r²SCAN + transition-state theory with r²SCAN vibrations gives Al2Lu (Fd-3m) (0.2 at.% excess Al) (remark: this method missed its lab check on diffusion in compounds; a lower path may exist) an Arrhenius activation energy of the Lu net-transport diffusion coefficient (not the tracer one) at 300 °C of 1.69 eV, a log10 of the mass-transport (non-tracer) diffusion coefficient of Lu in cm²/s at 100 °C of -27.4, a log10 of the mass-transport (non-tracer) diffusion coefficient of Lu in cm²/s at 300 °C of -19.4, a log10 of the mass-transport (non-tracer) diffusion coefficient of Lu in cm²/s at 400 °C of -17.2, a D0 of Lu for net transport (not tracer diffusion) of 3e-05 cm²/s and a Va of D_Lu (net-transport diffusivity, not tracer) of 1.21 atomic volumes.

LAK + Landauer transport gives Zn at the (11-22)[1-100] symmetric tilt grain boundary in hcp Ru (substitutional at Ru site, 1.06 solute atoms/nm²) (remark: the same calculation in r2SCAN missed its lab check on pure metals' clean boundaries; may not be converged) an additional specific resistance due to the solute of 0.084 fΩ m², an AR of 0.478 fΩ m², an average reflection probability R of 44.6 % and an area-normalized Landauer conductance of 0.9338 ×10¹⁵ S/m².

PBEsol ΔSCF on r²SCAN+rVV10 geometries gives a surface In atom (bonded to 6 O; 3.7 Å below the adsorbate-free surface's top heavy atom) beside reacted InEt3 (split into C4H10In (on O) and C2H5 (on In)) on bare amorphous InGaZnO4 (coverage 0.86 per nm²) (remark: its lab check passed, but had no case like this; one small patch, and a learned potential made the glass; other products may be lower) a binding energy offset of the indium 3d5/2 photoemission peak from the substrate's own peak of 0.03 eV.

ωB97M-V//r²SCAN+rVV10 with a CCSD(T) cluster correction predicts that the reaction Si3H8(g) + H* → SiH3* + Si2H6(g) (exchange with a surface group; the molecule's Si atom gives one of its own H atoms to the leaving group, and takes the surface's) at a surface Si atom on hydrogen-terminated Si(001)-2×1 surface (surface supercell of 2.36 nm²) (remark: not checked against measurements) has a ΔE_ads before reaction (negative if bound) of -0.58 eV, a reaction energy after desorption of the gaseous product, relative to the separated reactants of -0.27 eV, an E(adsorbed products) − E(separated reactants), before desorption of -0.64 eV and a desorption energy of the gaseous product of 0.36 eV.

r²SCAN+rVV10 predicts that the etch step (*N)2(*NH)Si(OCH3) + HF(g) → (*N)2SiF(OCH3)···*NH2 (HF adding across the Si-N back bond (to *NH)) on NH2/NH-terminated β-Si3N4(0001) (6.0 NH2/nm², 6.0 NH/nm²) (in-plane cell area of 1.50 nm²) has a change in outward dipole moment per cell from the initial surface to the adsorbed products of -0.10 e Å.

LAK on r²SCAN geometries gives a Zn atom (neighbours O at 1.91, 1.96, 2.06 and 2.07 Å; nearest metal Zn at 2.64 Å; 4.39 Å from the defect) at an O vacancy holding one H (charge 0; as H on metal; the missing O was bonded to 2 Ga and 2 Zn; nearest metals Ga at 1.6 Å, Ga at 1.7 Å, Zn at 2.1 Å, Zn at 2.4 Å and Zn at 2.9 Å) in Ga-Zn-O in the amorphous phase (Ga:Zn at. ratio 1:1) (remark: a learned potential made the glass; this form is never the stable one in HSE06) a site-projected s spin magnetisation (PAW sphere) of 0.006 electrons, a p component of the local spin magnetization in the PAW sphere of 0.004 electrons and an on-site d spin population (PAW sphere) of 0.000 electrons.

r²SCAN+rVV10 gives one Ni atom on a free-standing 1H-MoTe2 sheet with an O impurity on one Te site of the upper surface (at its adsorption site for approach from above, sheet supercell of 63 atoms) an E_HOMO vs. vacuum level on the side with the atom of -5.07 eV and an absolute LUMO level on the vacuum scale, atom side of -4.05 eV.

r²SCAN+rVV10 predicts that the etch step *WOCl2 + *Cl → WOCl3(g) (the W is an adatom, and takes Cl from the terrace) on W(110) + 5.3 Cl nm⁻² (terrace) (cell area 1.13 nm²) (remark: the open-shell product is less sure) has a ZPE correction to ΔEr to the separated products of -0.03 eV.